DFT results

With ωB97M-V/SMD//B3LYP-D4, we obtain for the first transition state in the aqueous cleavage of the Si-O bond of Si(OSiH3)2F-OSiH3 (a cluster model of SiO2) by acetic acid (3 further explicit waters, etchant at 1 mol/L, associative path; at this point: Si-O forms) a Si-O Wiberg bond order (bond to the leaving group) of 0.71, an intrinsic atomic orbital charge on the central Si of 1.93 e, an intrinsic atomic orbital charge on the leaving O of -1.00 e and a Si-O Wiberg bond order (forming bond) of 0.24.

Calculations on the first transition state in the aqueous cleavage of the Si-O bond of SiF-O at a corner of the cube Si8O12, whose other corners bear H (a cluster model of SiO2) by acid hydrolysis with H3O⁺ (3 further explicit waters, etchant at 1 mol/L, associative path; at this point: Si-O forms) with ωB97M-V/SMD//B3LYP-D4 yield a Si-O Wiberg bond order (bond to the leaving group) of 0.61, an intrinsic atomic orbital charge on the central Si of 1.96 e, an intrinsic atomic orbital charge on the leaving O of -0.99 e and a Si-O Wiberg bond order (forming bond) of 0.23.

With ωB97M-V/SMD//B3LYP-D4, we obtain for the intermediate in the aqueous cleavage of the Si-O bond of Si(CH3)2F-OSiH3 (a cluster model of a low-k organosilicate) by water (helped by H3PO4) (3 further explicit waters, etchant at 1 mol/L, associative path; at this point: adduct) a Si-O Wiberg bond order (bond to the leaving group) of 0.66, an intrinsic atomic orbital charge on the central Si of 1.71 e and an intrinsic atomic orbital charge on the leaving O of -0.98 e.

Calculations on the first transition state in the aqueous cleavage of the Si-O bond of SiH2(SiH3)-OH (a cluster model of silicon) by water (helped by H3PO4) (3 further explicit waters, etchant at 1 mol/L, associative path; at this point: Si-O forms and H transfer) with ωB97M-V/SMD//B3LYP-D4 yield a Si-O Wiberg bond order (bond to the leaving group) of 0.49, an intrinsic atomic orbital charge on the central Si of 0.80 e, an intrinsic atomic orbital charge on the leaving O of -0.76 e and a Si-O Wiberg bond order (forming bond) of 0.27.

With ωB97M-V/SMD//B3LYP-D4, we obtain for the second transition state in the aqueous cleavage of the Si-O bond of Si(OH)3-OSi(CH3)3 (a cluster model of a silylated oxide or low-k film) by F⁻ (3 further explicit waters, etchant at 1 mol/L, associative path; at this point: Si-O breaks) a Si-O Wiberg bond order (bond to the leaving group) of 0.15, an intrinsic atomic orbital charge on the central Si of 1.96 e and an intrinsic atomic orbital charge on the leaving O of -1.03 e.

With ωB97M-V/SMD//B3LYP-D4, we obtain for the third transition state in the aqueous cleavage of the Si-O bond of SiF2-O in the ring SiF2O(SiH2O) (a cluster model of strained SiO2) by H3PO4 (3 further explicit waters, etchant at 1 mol/L, associative path; at this point: Si-O forms and H transfer) a Si-O Wiberg bond order (bond to the leaving group) of 0.51, an intrinsic atomic orbital charge on the central Si of 1.96 e, an intrinsic atomic orbital charge on the leaving O of -1.01 e and a Si-O Wiberg bond order (forming bond) of 0.10.

With ωB97M-V/SMD//B3LYP-D4, we obtain for the first transition state in the aqueous cleavage of the Si-O bond of Si(OSiH3)(OH)2-OH (a cluster model of SiO2) by two HF (3 further explicit waters, etchant at 1 mol/L, its parts already together, associative path; at this point: Si-F forms and H transfer) a Si-O Wiberg bond order (bond to the leaving group) of 0.75, an intrinsic atomic orbital charge on the central Si of 1.91 e, an intrinsic atomic orbital charge on the leaving O of -0.91 e and a Si-F Wiberg bond order (forming bond) of 0.23.

Calculations on the second intermediate in the aqueous cleavage of the Si-O bond of SiF3-OAl(OH)2(H2O) (a cluster model of a silicate of Al) by HF (3 further explicit waters, etchant at 1 mol/L, associative path; at this point: adduct) with ωB97M-V/SMD//B3LYP-D4 yield a Si-O Wiberg bond order (bond to the leaving group) of 0.59, an intrinsic atomic orbital charge on the central Si of 2.08 e and an intrinsic atomic orbital charge on the leaving O of -0.89 e.

With ωB97M-V/SMD//B3LYP-D4, we obtain for the second intermediate in the aqueous cleavage of the Si-O bond of Si(OSiH3)3-OSiH3 (a cluster model of SiO2) by HF with H3PO4 (3 further explicit waters, etchant at 1 mol/L, its parts already together, associative path; at this point: adduct) a Si-O Wiberg bond order (bond to the leaving group) of 0.37, an intrinsic atomic orbital charge on the central Si of 1.91 e, an intrinsic atomic orbital charge on the leaving O of -0.84 e and a Si-F Wiberg bond order (new bond) of 0.52.

With ωB97M-V/SMD//B3LYP-D4, we obtain for the first intermediate in the aqueous cleavage of the Si-O bond of Si(CH3)F2-OSiH3 (a cluster model of a low-k organosilicate) by HF (3 further explicit waters, etchant at 1 mol/L, associative path; at this point: adduct) a Si-O Wiberg bond order (bond to the leaving group) of 0.66, an intrinsic atomic orbital charge on the central Si of 1.90 e and an intrinsic atomic orbital charge on the leaving O of -1.00 e.

Calculations on the second intermediate in the aqueous cleavage of the Si-O bond of Si(OH)3-OAs(OH)2 (a cluster model of arsenic-doped oxide) by HF with H3PO4 (3 further explicit waters, etchant at 1 mol/L, its parts already together, associative path; at this point: adduct) with ωB97M-V/SMD//B3LYP-D4 yield a Si-O Wiberg bond order (bond to the leaving group) of 0.42, an intrinsic atomic orbital charge on the central Si of 1.92 e, an intrinsic atomic orbital charge on the leaving O of -0.78 e and a Si-F Wiberg bond order (new bond) of 0.51.

Calculations on the third transition state in the aqueous cleavage of the Si-O bond of Si(OH)2-O in the ring Si(OH)2O(SiH2O)2 (a cluster model of strained SiO2) by H3PO4 with H3O⁺ (3 further explicit waters, etchant at 1 mol/L, its parts already together, associative path; at this point: Si-O breaks and 2 H transfers) with ωB97M-V/SMD//B3LYP-D4 yield a Si-O Wiberg bond order (bond to the leaving group) of 0.43, an intrinsic atomic orbital charge on the central Si of 1.89 e and an intrinsic atomic orbital charge on the leaving O of -0.90 e.